With LDA, we obtain for CaAg₂Te₂ in P3̄m1 a lowest optical phonon frequency at Γ (imaginary shown as negative) of 46.47 cm^-1.
Calculations on CsNaHgF₆ in P3m1 with r²SCAN yield a lowest optical phonon frequency at Γ (imaginary shown as negative) of -85.93 cm^-1.
Calculations on AuAlSiSe₄ in I4̄ with PET-OMat-S (machine-learned potential) yield a lowest optical phonon frequency at Γ (imaginary shown as negative) of 30.15 cm^-1.
With LDA, we obtain for GeSb₂Se₄ in R3̄m (at 0.5 GPa) a lowest optical phonon frequency at Γ (imaginary shown as negative) of 45.44 cm^-1.